DFT results

## zincblende AlSb, interstitial oxygen atom, charge state -2, free-carrier scattering neglected
r2SCAN + T-matrix and Boltzmann transport results
remark: this method missed its lab check on dopants that give free carriers; the defect's scattering is probably a little low
lattice thermal conductivity at 300 K for a defect concentration of 1 × 10¹⁷ cm⁻³: 62.4 W m⁻¹ K⁻¹
lattice thermal conductivity (LTC) with 1 × 10^18 defects/cm^3 at T = 300 K: 59.1 W m⁻¹ K⁻¹
κ_L at 300 K with 1 × 10¹⁹ defects/cm³: 42.6 W m⁻¹ K⁻¹
κ_ph (T = 300 K, N_def = 1 × 10²⁰ cm⁻³): 18.3 W m⁻¹ K⁻¹
κ_ph (T = 300 K, n_def = 1 × 10²¹ cm⁻³): 6.61 W m⁻¹ K⁻¹

## Σ3 (552)/(112)[11̄0] asymmetric tilt interface of CsCl-structured IrAl
r²SCAN results
closest Al-Al approach: 2.39 angstrom
d_min(Al-Ir): 2.42 angstrom
closest Ir-Ir approach: 2.85 angstrom

## bare NiSi(010), in the setting Pnma, whose b is the shortest axis, C atom (bonded to 3 H and Si; one of 3 alike) of intact adsorbed SiMe3(NMe2), coverage 0.89 per nm²
r2SCAN ΔSCF on r2SCAN+rVV10 geometries results
remark: its lab check passed, but had no case like this; the thin slab distorts; the surface is metastable, as it has a lower form
C 1s binding energy (referenced to the Fermi level, calibrated to one measured line): 284.50 eV

## In₂O₃ in the amorphous phase, O atom (neighbours In at 2.12 Å (which has 4 O), In at 2.16 Å (5 O), In at 2.19 Å (5 O), In at 2.55 Å (5 O); 2.62 Å from the defect) at interstitial H (charge -1; as H on metal; nearest metals In at 1.8 Å, In at 2.0 Å, In at 2.8 Å, In at 3.2 Å and In at 3.3 Å)
r²SCAN results
remark: such values missed their lab check; a learned potential made the glass; usually not the lowest form at this charge
C_Q(¹⁷O): 3.67 MHz
quadrupolar asymmetry parameter η_Q: 0.42